First-principles data

crystal; symmetry; method; V/N [Å³ per atom]
Zr3Ti3CN2; P31m; r2SCAN meta-GGA; 14.7